Simulation summary

HSE predicts that Pt$_5$Rh$_3$ in No. 5 has a density of states within about 0.4 eV of the Fermi level of 1.164 states/eV per atom.
DD-RSH-CAM gives Cl substituting for F (4-fold site) in CsPb2F5 in I4/mmm (1 in 20) a calculated widest gap near the Fermi level of 6.137 eV and a calculated gap between filled and empty levels of 6.137 eV.
MACE-MPA-0 (machine-learned potential) predicts that a (1 1 0)-oriented FeIr$_2$Rh surface in No. 25 (film thickness 4.3 Å) (remark: not the ground state) has a surface energy of 2.14 J/m².
PBEsol+D3(BJ) gives BiCd$_9$Mg$_6$Se$_{14}$ in No. 8 a calculated widest gap near the Fermi level of 0.235 eV and a calculated gap between filled and empty levels of 0.000 eV.
HSE predicts that Sn substituting for Al (site 2 of 3) in La2PtCu3Al4 in C222 (1 in 12) has a substitution energy of -0.33 eV.
GGA-PBEsol gives Cs$_2$In$_9$Rb in No. 119 (remark: doubtful: the gap is so narrow that the bands may be crossed or inverted) a calculated band gap of 0.03 eV.
GGA-PBEsol gives Ga on the Mg site (Ga$_{Mg}$) (site 3 of 3) in Cd$_2$Mg$_3$S$_8$Zn$_3$ in No. 6 (on 1 of 6 sublattice sites) a substitution energy of 2.61 eV.
SCAN+rVV10 predicts that chalcopyrite ZnGeP2 in I-42d has a calculated widest gap near the Fermi level of 1.457 eV and a calculated gap between filled and empty levels of 1.457 eV. In experiments on it, the band gap is 2.2 eV (chalcopyrite, 298 K).